Simulation summary

AgPdZr (#107); MACE-MPA-0 (machine-learned potential); atomic volume: 18.5 Å³/atom
GaCu4Mg3 (#139); PET-OMat-S (machine-learned potential); elastic tensor component C44: 60.85 GPa; Poisson's ratio from the Hill-averaged bulk and shear moduli: 0.304; polycrystalline P-wave velocity: 4.739 km/s; polycrystalline transverse sound velocity: 2.515 km/s; Debye temperature derived from elastic moduli: 340.7 K
Au2Ba (#191); vdW-DF; elastic tensor component C13: 28.66 GPa; elastic tensor component C33: 50.93 GPa; elastic tensor component C44: 18.91 GPa; Poisson's ratio from the Hill-averaged bulk and shear moduli: 0.336; polycrystalline P-wave velocity: 2.647 km/s; polycrystalline transverse sound velocity: 1.316 km/s
Al4Ni (#87); DFT-LDA; density of states within about 0.2 eV of the Fermi energy: 0.411 states/eV per atom
Ti5Mo3 (P4/mmm); MS-B86bl; atomic volume: 16.3 Å³/atom
Sn2Co4CuMn (#123), biaxial ε∥ = +0.75%, (001) plane; HISS (remark: doubtful: it relaxed to a cell whose proportions differ from the given one's by over 8%); atomic volume: 15.1 Å³/atom
Rh2CrCa (#123), 12 GPa; GGA-PBEsol; atomic orbital magnetic moment (most magnetic element): 0.025 Bohr magnetons
SnGeSi4N8 (Pm); GFN1-xTB (tight binding); atomic volume: 11.8 Å³/atom
Se7O6F30 (#148); rVV10; bulk modulus B0: 14 GPa
SrPdCl6 (R-3m); HSE06+D3 (remark: doubtful: it relaxed to a cell whose proportions differ from the given one's by over 8%); theoretical VBM–CBM gap: 2.09 eV
PtIr (#141); GGA-PBEsol; formation enthalpy: 0.07 eV atom⁻¹
Hf2Cr2AlC3 (P63/mmc); r²SCAN; theoretical VBM–CBM gap: 0.00 eV